Relaxed structures from a DFT study of Cu on Ga's site at the As core of the Frank partial of vacancy type in GaAs (F-43m)

They can include metastable forms and reference structures, such as a clean host or a free molecule. Learned potentials proposed many of the starting structures, and made any amorphous part.

The defect in the dipole's cell (As308CuGa307), relaxed in r2SCAN:
616
Lattice="21.3215 -21.2769 -1.8854 20.0624 21.2769 1.9412 0 0 16.0337" pbc="T T T"
As 23.972 -11.879 0.049
Ga 26.292 -11.047 0.026
As 26.293 -8.588 0.031
Ga 28.539 -7.621 0.004
As 33.072 -7.46 0.028
Ga 7.864 -6.641 0.044
As 28.513 -5.212 0.021
Ga 24.009 -4.546 0.04
As 7.91 -4.174 0.033
Ga 30.555 -3.884 0.033
As 35.28 -3.736 0.049
Ga 10.273 -3.614 -0.034
Ga 3.351 -2.96 0.03
As 24.101 -2.112 0.038
Ga 29.542 -1.702 0.033
Ga 26.364 -1.227 0.021
As 3.492 -0.478 0.043
As 37.708 -0.355 0.049
As 19.105 -18.343 0.091
Ga 21.493 -17.581 0.093
As 21.587 -15.118 0.072
Ga 23.947 -14.343 0.057
Ga 16.946 -14.1 0.077
As 17.001 -11.635 0.07
Ga 19.347 -10.948 0.065
Ga 12.43 -10.403 0.078
As 19.378 -8.498 0.062
As 12.445 -7.948 0.09
Ga 21.701 -7.755 0.052
Ga 14.812 -7.387 0.059
Ga 35.274 -6.262 0.05
As 21.708 -5.309 0.052
As 14.844 -4.955 0.061
Ga 17.189 -4.325 0.066
Ga 37.638 -2.851 0.055
As 17.241 -1.905 0.086
Ga 19.556 -1.171 0.067
Ga 12.669 -0.58 0.101
Ga 14.913 2.131 0.212
As 12.55 1.763 0.885
Ga 9.508 7.505 1.778
As 7.38 6.149 1.931
As 14.11 7.649 1.942
As 9.551 9.991 1.851
Ga 11.684 11.325 1.908
Ga 27.474 -14.303 2.022
As 27.481 -11.799 2.033
Ga 29.698 -10.646 1.996
As 29.767 -8.178 2.021
Ga 25.153 -7.771 2.039
Ga 31.894 -6.791 2.035
As 25.152 -5.32 2.041
Ga 27.411 -4.392 2.025
As 31.889 -4.279 2.037
As 4.501 -3.84 2.033
Ga 6.888 -3.171 2.037
Ga 34.054 -2.936 2.046
As 27.726 -1.96 2.029
Ga 22.994 -1.25 2.047
As 7.163 -0.667 2.023
As 34.064 -0.307 2.04
Ga 4.81 0.31 2.022
Ga 31.872 0.992 2.029
As 22.986 1.177 2.043
Ga 25.295 1.95 2.032
As 4.977 2.808 2.008
As 32.154 3.475 2.021
Ga 7.406 3.56 1.973
Ga 34.539 4.031 2.023
As 25.298 4.358 2.021
As 18.516 4.529 2.03
Ga 27.644 4.926 2.019
Ga 20.81 5.304 2.019
As 34.652 6.518 2.012
As 27.725 7.359 2.004
As 20.847 7.742 1.993
Ga 30.104 7.863 2.007
Ga 23.161 8.479 1.996
Ga 16.348 8.585 1.969
As 30.124 10.32 1.999
As 23.188 10.922 1.982
As 16.31 11.027 1.952
Ga 25.527 11.603 1.989
Ga 18.615 11.866 1.964
As 25.561 14.05 1.978
As 18.637 14.322 1.955
Ga 20.977 15.103 1.966
As 21.042 17.562 1.959
As 22.681 -18.408 2.101
Ga 17.937 -17.49 2.093
As 25.128 -15.153 2.063
As 18.064 -15.011 2.08
Ga 20.427 -14.278 2.077
As 20.481 -11.814 2.068
As 13.547 -11.336 2.071
Ga 22.818 -11.048 2.056
Ga 15.899 -10.714 2.074
As 22.842 -8.589 2.053
As 15.922 -8.263 2.075
As 8.958 -7.568 2.055
Ga 18.269 -7.621 2.068
Ga 11.307 -6.962 2.064
As 18.293 -5.183 2.07
As 11.32 -4.479 2.068
Ga 20.608 -4.454 2.059
Ga 13.727 -4.108 2.066
As 20.686 -2.017 2.06
As 13.697 -1.711 2.067
Ga 16.075 -1.068 2.074
Ga 38.949 0.454 2.051
As 16.241 1.326 2.073
Ga 18.511 2.099 2.054
Ga 13.92 5.255 2.131
As 11.479 4.819 2.559
As 12.737 1.52 3.37
As 10.854 6.925 3.708
Ga 12.912 8.3 3.914
As 12.894 10.725 3.925
As 15.149 14.254 3.944
As 17.501 17.599 3.948
As 19.966 20.876 3.949
Ga 26.283 -11.048 4.041
As 26.287 -8.587 4.044
As 12.448 -7.936 4.045
Ga 28.521 -7.596 4.022
As 33.073 -7.464 4.042
As 28.504 -5.195 4.033
Ga 24.015 -4.549 4.05
Ga 30.554 -3.882 4.038
As 35.278 -3.735 4.049
Ga 3.351 -2.962 4.029
Ga 29.54 -1.701 4.015
Ga 26.368 -1.235 4.046
As 3.497 -0.479 4.001
Ga 1.16 0.396 3.996
As 30.532 0.497 4.038
Ga 35.357 0.515 4.036
As 26.396 1.146 4.046
Ga 21.854 2.018 4.045
Ga 15.041 2.117 4.017
As 8.546 2.601 4.045
As 35.616 3.047 4.031
Ga 3.754 3.646 3.988
As 28.734 4.116 4.042
As 21.906 4.453 4.029
Ga 31.122 4.478 4.037
Ga 24.215 5.191 4.039
Ga 17.418 5.348 4.038
As 31.211 6.936 4.017
Ga 33.575 7.481 4.02
As 24.273 7.621 4
As 17.446 7.78 3.991
Ga 26.613 8.275 3.987
Ga 19.74 8.586 4
As 26.642 10.708 3.986
As 19.75 11.034 3.976
Ga 29.016 11.25 4
Ga 15.134 11.778 3.952
Ga 22.076 11.796 3.983
As 22.119 14.251 3.973
Ga 24.472 14.966 3.983
Ga 17.467 15.131 3.956
Ga 19.87 18.399 3.957
As 19.107 -18.343 4.101
Ga 21.495 -17.584 4.105
As 21.586 -15.12 4.084
Ga 23.945 -14.346 4.072
Ga 16.946 -14.106 4.083
As 23.967 -11.88 4.062
As 17.002 -11.639 4.076
Ga 19.349 -10.95 4.073
Ga 12.437 -10.391 4.06
As 19.381 -8.499 4.07
Ga 21.705 -7.757 4.06
Ga 14.811 -7.366 4.084
Ga 7.858 -6.637 4.06
Ga 35.274 -6.261 4.057
As 21.712 -5.311 4.061
As 14.835 -4.927 4.093
Ga 17.185 -4.319 4.074
As 7.899 -4.166 4.064
Ga 37.637 -2.849 4.062
As 24.103 -2.115 4.053
As 17.24 -1.899 4.061
Ga 19.555 -1.164 4.053
Ga 12.697 -0.775 4.123
As 37.707 -0.353 4.053
Ga 8.236 0.104 4.145
As 19.553 1.267 4.084
As 15.152 4.508 4.069
Ga 10.266 -3.642 4.175
Ga 11.01 3.11 4.246
As 10.346 -1.221 4.812
Ga 28.611 1.826 4.799
Ga 9.542 7.351 5.803
As 9.594 9.89 5.837
As 7.348 6.144 5.902
As 13.999 7.522 5.943
Ga 11.685 11.318 5.926
As 27.491 -11.808 6.038
Ga 29.713 -10.663 5.963
As 29.775 -8.188 6.007
Ga 31.89 -6.777 6.038
Ga 27.416 -4.394 6.048
As 31.887 -4.265 6.045
As 4.467 -3.851 6.042
As 27.747 -1.963 6.046
As 34.124 -0.335 6.048
Ga 4.662 0.335 6.03
Ga 31.931 0.871 6.039
As 22.938 1.167 6.048
Ga 25.218 1.911 6.038
As 4.948 2.818 5.999
As 32.152 3.411 6.03
Ga 7.37 3.594 6.012
Ga 34.525 4.021 6.034
As 25.337 4.34 6.026
Ga 27.668 5.06 6.023
Ga 20.805 5.292 6.037
As 34.65 6.51 6.026
As 27.712 7.457 6.011
As 20.862 7.734 5.998
Ga 30.107 7.883 6.015
Ga 16.255 8.516 5.983
Ga 23.173 8.481 6.003
As 30.133 10.336 6.007
As 23.19 10.922 5.989
As 16.283 10.98 5.962
Ga 25.534 11.584 5.997
Ga 18.593 11.843 5.975
As 25.562 14.037 5.99
As 18.626 14.306 5.964
Ga 20.969 15.095 5.972
As 21.04 17.557 5.963
As 22.689 -18.407 6.115
Ga 17.935 -17.489 6.102
As 25.139 -15.151 6.077
As 18.063 -15.009 6.09
Ga 20.425 -14.277 6.087
Ga 27.495 -14.315 6.051
As 20.481 -11.813 6.078
As 13.537 -11.315 6.077
Ga 22.818 -11.046 6.068
Ga 15.898 -10.726 6.08
As 22.844 -8.587 6.065
As 15.922 -8.28 6.077
Ga 25.154 -7.769 6.053
As 8.973 -7.575 6.061
Ga 18.267 -7.624 6.074
Ga 11.358 -7.091 6.077
As 25.155 -5.318 6.054
As 18.287 -5.188 6.076
As 11.408 -4.662 6.083
Ga 20.602 -4.458 6.065
Ga 13.741 -4.002 6.098
Ga 6.834 -3.17 6.065
Ga 34.069 -2.948 6.054
As 20.656 -2.023 6.066
As 13.848 -1.554 6.134
Ga 22.969 -1.26 6.054
Ga 16.199 -1.03 6.084
As 6.919 -0.641 6.086
Ga 38.957 0.453 6.059
As 16.053 1.372 6.126
Ga 18.386 2.112 6.075
As 18.503 4.537 6.061
Ga 13.907 5.07 6.073
As 12.086 3.447 6.394
As 10.378 -1.185 7.34
Ga 28.61 1.827 7.272
As 10.7 6.879 7.845
Ga 12.834 8.207 7.935
As 12.875 10.667 7.933
Ga 28.547 -7.63 8.035
As 33.068 -7.451 8.047
As 28.518 -5.218 8.046
As 7.915 -4.171 8.049
Ga 10.277 -3.616 7.985
Ga 3.352 -2.957 8.047
Ga 26.364 -1.229 8.037
Ga 8.329 0.206 7.963
Ga 1.158 0.397 8.035
As 30.53 0.497 8.038
As 26.396 1.152 8.032
As 8.575 2.825 8.046
As 35.616 3.045 8.039
Ga 3.767 3.649 8.005
As 28.732 4.122 8.011
As 21.917 4.45 8.038
Ga 31.122 4.48 8.018
Ga 24.223 5.19 8.014
As 31.211 6.938 8.018
Ga 33.572 7.495 8.024
As 24.274 7.62 8.012
As 17.455 7.783 7.981
Ga 26.613 8.272 8.032
Ga 19.748 8.586 7.991
As 26.64 10.705 8.012
As 19.751 11.033 7.98
Ga 29.012 11.247 8.01
Ga 15.112 11.76 7.956
Ga 22.076 11.793 7.99
As 15.141 14.245 7.951
As 22.111 14.247 7.98
Ga 24.461 14.957 7.987
Ga 17.462 15.128 7.963
As 17.502 17.6 7.955
Ga 19.876 18.402 7.965
As 19.991 20.88 7.956
As 19.106 -18.342 8.108
Ga 21.494 -17.58 8.113
As 21.588 -15.118 8.092
Ga 23.949 -14.342 8.083
Ga 16.947 -14.1 8.094
As 23.975 -11.878 8.071
As 17.002 -11.634 8.087
Ga 26.296 -11.049 8.052
Ga 19.348 -10.948 8.082
Ga 12.43 -10.402 8.094
As 26.296 -8.59 8.054
As 19.379 -8.497 8.079
As 12.445 -7.947 8.106
Ga 21.702 -7.755 8.069
Ga 14.812 -7.381 8.077
Ga 7.867 -6.641 8.06
Ga 35.273 -6.259 8.067
As 21.708 -5.309 8.069
As 14.842 -4.947 8.079
Ga 24.01 -4.546 8.057
Ga 17.189 -4.323 8.083
Ga 30.557 -3.885 8.055
As 35.279 -3.734 8.065
Ga 37.637 -2.85 8.071
As 24.1 -2.112 8.055
As 17.239 -1.903 8.105
Ga 29.541 -1.703 8.055
Ga 19.555 -1.17 8.084
Ga 12.694 -0.578 8.105
As 3.493 -0.472 8.059
As 37.708 -0.354 8.065
Ga 35.358 0.514 8.061
As 19.561 1.261 8.051
Ga 21.86 2.016 8.054
Ga 10.697 4.381 8.147
As 15.123 4.523 8.11
Ga 17.396 5.354 8.075
Ga 14.958 2.121 8.229
As 12.594 1.766 8.861
Ga 9.473 7.57 9.811
As 14.101 7.66 9.935
As 9.534 10.027 9.896
Ga 11.683 11.339 9.924
Ga 27.41 -4.391 10.044
As 4.504 -3.836 10.049
As 27.725 -1.959 10.047
As 7.17 -0.654 10.04
Ga 4.81 0.315 10.038
Ga 31.872 0.992 10.046
Ga 25.293 1.951 10.048
As 4.964 2.816 10.028
As 32.154 3.475 10.037
Ga 7.369 3.603 10.04
Ga 34.54 4.031 10.04
As 25.297 4.359 10.039
Ga 27.643 4.926 10.036
Ga 20.824 5.304 10.043
As 7.364 6.18 9.959
As 34.652 6.518 10.029
As 27.726 7.359 10.021
As 20.853 7.743 10.006
Ga 30.104 7.863 10.024
Ga 23.166 8.48 10.012
Ga 16.345 8.59 9.977
As 30.125 10.321 10.016
As 23.191 10.924 9.998
As 16.31 11.03 9.965
Ga 25.53 11.605 10.005
Ga 18.616 11.869 9.98
As 25.564 14.052 9.994
As 18.638 14.324 9.971
Ga 20.978 15.105 9.982
As 21.043 17.564 9.975
As 22.682 -18.408 10.121
Ga 17.937 -17.49 10.111
As 25.131 -15.154 10.091
As 18.064 -15.011 10.098
Ga 20.427 -14.278 10.096
Ga 27.48 -14.306 10.07
As 20.481 -11.814 10.085
As 27.483 -11.802 10.066
As 13.547 -11.335 10.087
Ga 22.817 -11.047 10.075
Ga 15.899 -10.713 10.09
Ga 29.706 -10.659 10.057
As 22.842 -8.589 10.071
As 15.921 -8.261 10.091
As 29.771 -8.187 10.06
Ga 25.152 -7.771 10.058
As 8.96 -7.567 10.072
Ga 18.268 -7.619 10.084
Ga 11.308 -6.961 10.081
Ga 31.895 -6.793 10.061
As 25.151 -5.319 10.058
As 18.292 -5.182 10.088
As 11.322 -4.477 10.087
Ga 20.607 -4.452 10.076
As 31.89 -4.28 10.059
Ga 13.727 -4.097 10.085
Ga 6.893 -3.168 10.051
Ga 34.055 -2.937 10.064
As 20.684 -2.015 10.078
As 13.694 -1.697 10.095
Ga 22.992 -1.249 10.063
Ga 16.076 -1.07 10.1
As 34.064 -0.307 10.057
Ga 38.949 0.455 10.068
As 22.985 1.178 10.06
As 16.248 1.323 10.113
Ga 18.517 2.097 10.078
As 18.534 4.527 10.061
Ga 13.998 5.266 10.127
As 11.572 4.753 10.516
As 12.735 1.523 11.446
As 10.87 6.875 11.673
Ga 12.909 8.294 11.914
As 12.89 10.723 11.934
Ga 28.516 -7.59 12.046
Ga 3.353 -2.96 12.045
Ga 29.54 -1.7 12.034
As 3.497 -0.478 12.017
Ga 1.161 0.396 12.013
As 35.616 3.047 12.048
Ga 3.756 3.645 12.022
As 31.211 6.936 12.034
Ga 33.575 7.481 12.036
As 24.273 7.621 12.018
As 17.452 7.787 11.997
Ga 26.613 8.275 12.004
Ga 19.747 8.589 12.01
As 26.643 10.709 12.003
As 19.753 11.038 11.99
Ga 29.017 11.25 12.017
Ga 15.133 11.779 11.965
Ga 22.079 11.798 11.999
As 15.148 14.255 11.958
As 22.122 14.255 11.989
Ga 24.475 14.969 12
Ga 17.467 15.132 11.972
As 17.502 17.6 11.964
Ga 19.871 18.4 11.974
As 19.966 20.877 11.965
As 19.107 -18.344 12.119
Ga 21.495 -17.585 12.125
As 21.585 -15.121 12.103
Ga 23.945 -14.347 12.096
Ga 16.945 -14.106 12.099
As 23.964 -11.881 12.081
As 17.001 -11.639 12.092
Ga 26.279 -11.047 12.065
Ga 19.347 -10.95 12.089
Ga 12.437 -10.391 12.076
As 26.284 -8.586 12.064
As 19.379 -8.499 12.086
As 12.447 -7.936 12.062
Ga 21.703 -7.756 12.076
As 33.078 -7.477 12.062
Ga 14.81 -7.364 12.1
Ga 7.858 -6.638 12.076
Ga 35.275 -6.265 12.075
As 21.71 -5.31 12.077
As 28.501 -5.191 12.054
As 14.833 -4.925 12.11
Ga 24.012 -4.547 12.065
Ga 17.185 -4.32 12.093
As 7.897 -4.166 12.08
Ga 30.554 -3.881 12.058
As 35.28 -3.738 12.066
Ga 37.637 -2.85 12.08
As 24.101 -2.113 12.069
As 17.238 -1.9 12.085
Ga 19.553 -1.164 12.073
Ga 26.366 -1.232 12.061
As 37.707 -0.354 12.07
As 30.532 0.497 12.055
Ga 35.357 0.515 12.053
As 26.396 1.149 12.062
As 19.555 1.267 12.109
Ga 21.856 2.019 12.066
Ga 15.04 2.123 12.053
As 8.543 2.607 12.063
As 28.734 4.117 12.059
As 15.157 4.516 12.1
As 21.909 4.453 12.056
Ga 31.122 4.478 12.054
Ga 24.217 5.191 12.06
Ga 17.424 5.354 12.062
Ga 10.264 -3.643 12.194
Ga 12.693 -0.774 12.164
Ga 8.241 0.106 12.167
Ga 11.003 3.128 12.242
As 10.342 -1.226 12.837
Ga 28.611 1.826 12.816
Ga 9.614 7.226 13.831
As 7.374 6.108 13.933
As 14.044 7.591 13.942
As 9.626 9.82 13.879
Ga 11.683 11.298 13.943
Ga 29.72 -10.677 13.97
As 29.776 -8.198 14.02
Ga 4.662 0.331 14.048
As 4.962 2.809 14.021
As 32.152 3.411 14.046
As 25.339 4.341 14.045
Ga 27.669 5.061 14.041
As 34.649 6.51 14.043
As 27.711 7.458 14.029
As 20.858 7.735 14.015
Ga 30.107 7.883 14.032
Ga 23.171 8.48 14.02
Ga 16.293 8.552 13.992
As 30.133 10.336 14.024
As 23.189 10.922 14.006
As 16.297 11.004 13.975
Ga 25.533 11.584 14.013
Ga 18.604 11.856 13.991
As 25.562 14.037 14.007
As 18.632 14.315 13.98
Ga 20.974 15.1 13.989
As 21.043 17.561 13.979
As 22.693 -18.408 14.132
Ga 17.934 -17.49 14.119
As 25.149 -15.157 14.093
As 18.061 -15.01 14.107
Ga 20.422 -14.278 14.103
Ga 27.513 -14.324 14.067
As 20.478 -11.813 14.094
As 27.494 -11.814 14.053
As 13.537 -11.315 14.094
Ga 22.813 -11.045 14.084
Ga 15.897 -10.727 14.096
As 22.84 -8.586 14.081
As 15.922 -8.281 14.093
Ga 25.149 -7.766 14.068
As 8.972 -7.575 14.078
Ga 18.266 -7.626 14.091
Ga 11.356 -7.092 14.094
Ga 31.891 -6.786 14.053
As 25.151 -5.315 14.07
As 18.288 -5.19 14.093
As 11.406 -4.665 14.101
Ga 20.602 -4.459 14.082
Ga 27.41 -4.384 14.062
As 31.889 -4.272 14.062
Ga 13.739 -4.005 14.119
As 4.466 -3.854 14.058
Ga 6.832 -3.17 14.081
Ga 34.07 -2.951 14.071
As 20.657 -2.025 14.083
As 27.745 -1.955 14.061
Ga 22.97 -1.26 14.071
Ga 16.191 -1.027 14.106
As 6.916 -0.647 14.101
As 34.124 -0.337 14.065
Ga 38.958 0.452 14.076
Ga 31.932 0.871 14.056
As 22.941 1.167 14.066
Ga 25.22 1.912 14.056
Ga 18.381 2.114 14.097
Ga 7.406 3.554 14.085
Ga 34.525 4.021 14.051
As 18.492 4.54 14.089
Ga 13.882 5.168 14.057
Ga 20.798 5.294 14.06
As 13.842 -1.559 14.169
As 16.046 1.377 14.159
As 11.861 3.847 14.377
Ga 28.611 1.828 15.289
As 10.357 -1.187 15.364
As 10.832 6.745 15.875
Ga 8.304 0.235 15.984
As 26.397 1.153 16.05
Ga 3.776 3.64 16.022
As 28.734 4.123 16.028
Ga 31.123 4.48 16.035
Ga 24.222 5.19 16.031
As 31.211 6.938 16.035
Ga 33.571 7.495 16.041
As 24.271 7.62 16.03
As 17.449 7.781 16
Ga 12.885 8.203 15.96
Ga 26.61 8.272 16.05
Ga 19.744 8.582 16.01
As 12.881 10.664 15.951
As 26.639 10.705 16.029
As 19.75 11.031 15.997
Ga 29.011 11.247 16.027
Ga 15.118 11.759 15.975
Ga 22.074 11.791 16.007
As 15.144 14.244 15.968
As 22.11 14.245 15.997
Ga 24.459 14.956 16.005
Ga 17.465 15.129 15.981
As 17.503 17.6 15.972
Ga 19.877 18.402 15.982
As 19.991 20.879 15.973
Ga 1.16 0.396 16.052
As 30.53 0.498 16.054
Ga 35.358 0.513 16.078
As 19.563 1.26 16.068
Ga 21.861 2.016 16.071
As 8.681 2.776 16.066
As 35.615 3.044 16.055
As 21.916 4.45 16.055
As 15.046 4.537 16.12
Ga 17.342 5.349 16.088
Cu 10.69 4.386 16.316
